Simulation summary

| crystal | symmetry | system | method | result | experimental value |
|---|---|---|---|---|---|
| Pd2 Sr1 Zn2 | I4/mmm, tetragonal | - | DFT-r2SCAN | formation energy per atom -0.56 eV atom⁻¹ | - |
| Bi1 Sb3 Si1 Te3 | C2/m, monoclinic | - | r2SCAN+rVV10 | mass density 6.11 g/cm³; ΔE vs. competing phases 27 meV per atom; E_coh per atom 3.02 eV atom⁻¹; DOS at the Fermi level 0.01 per eV per atom | - |
| ordered Hg0.5Cd0.5Te | I-42d, tetragonal | - | DFT-r2SCAN | bulk elastic modulus 40 GPa | - |
| MgTi(BO3)2 | R-3 | - | MPB, on r2SCAN with the gap of HSE06 | minimum wavelength for anomalous GVD in a waveguide 693 nm | - |
| Bi1 In1 O3 | R3c, rhombohedral | - | r2SCANh | ε_inf 4.98; lowest zone-centre optical mode frequency 81 cm-1; top of the phonon spectrum at Γ with the LO–TO correction applied 639 cm-1 | - |
| Ba4Pt11In | R-3m | - | DFT-r2SCAN | formation energy per atom -0.73 eV atom⁻¹ | - |
| As1 Ga1 S1 Zn1 | R3m, rhombohedral | (11-20) slab | r2SCAN+rVV10 | surface energy 0.74 J/m^2 | - |
| Be2 P2 Yb1 | P-3m1, trigonal | - | DFT-HSE06 | calculated band gap 0.60 eV | - |
| Mo1 O4 Zn1 | I-4, tetragonal | - | DD-r2SCANH with spin-orbit coupling | calculated band gap 8.64 eV | Mo1 O4 Zn1 (wolframite, P2/c): band gap = 3.22 eV |
| Cs3 Pt1 | Pnma, orthorhombic | - | DFT-r2SCAN | mass density 4.70 g/cm³; ΔE vs. competing phases 113 meV per atom; E_coh per atom 1.93 eV atom⁻¹; DOS at the Fermi level 0.67 per eV per atom | - |
| ZrSnTe3 | Fddd | - | DFT-HSE06 | cell volume per atom 34.2 A^3/atom | - |
| Al1 In1 Te3 | Cc, monoclinic | - | r2SCANh | total magnetic moment per atom 0.00 μ_B/atom | - |
| Al1 N2 Si1 Ti4 | Pmma, orthorhombic | - | DFT-r2SCAN | cell volume per atom 12.6 A^3/atom | - |
| B1 Cu1 Te2 | I-42d, tetragonal | - | DFT-r2SCAN | mass density 6.32 g/cm³; ΔE vs. competing phases 146 meV per atom; E_coh per atom 3.56 eV atom⁻¹ | - |
| Ba2MgWO6 | Fm-3m | temperature: 300, mass of: Mg, mass: 55.9 | Boltzmann equation in PET-MAD, on a structure that the potential relaxed and DFT didn't, with Mg's mass set to 55.9 | direction-averaged lattice thermal conductivity κ_lat at 300 K from the phonon BTE with a machine learning potential and one element's atomic mass altered 6.62 W m-1 K-1; phonon thermal conductivity κph in the best heat-conducting direction at 300 K with the mass of one atomic species altered (Boltzmann transport, machine learning interatomic potential) 6.62 W m-1 K-1; smallest eigenvalue of κ_lat (MLIP, phonon BTE, T = 300 K, one element's mass altered) 6.62 W m-1 K-1; ratio of maximum to minimum directional lattice thermal conductivity at 300 K from the Boltzmann transport equation with a machine learning potential and a modified atomic mass for one element 1.00; directionally averaged lattice thermal conductivity of the isotopically pure crystal at 300 K from the Boltzmann transport equation using a machine-learned interatomic potential, with a modified mass for one element 6.71 W m-1 K-1; mean frequency-normalised phonon broadening at 300 K from Boltzmann transport using an ML force field with one element's atomic mass artificially changed 1.39 % | - |
| Os5 Sc1 Zr4 | C2/m, monoclinic | (010) slab | DFT-r2SCAN | WF 4.34 eV | - |